* HfLi<sub>2</sub>Cs<sub>2</sub>S<sub>4</sub> (space group C2/m): DFT (r2SCAN) average volume per atom 24.2 Å^3/atom
* Rh<sub>5</sub>NiZr<sub>2</sub> (space group Pbam): DFT (r2SCAN) average volume per atom 14.8 Å^3/atom
* NpAgH<sub>2</sub>Cl<sub>8</sub> (space group P-1): r2SCAN+rVV10 average volume per atom 24.1 Å^3/atom
* Cu3Pd3S8 (space group R-3m): DFT (r2SCAN) average volume per atom 17.3 Å^3/atom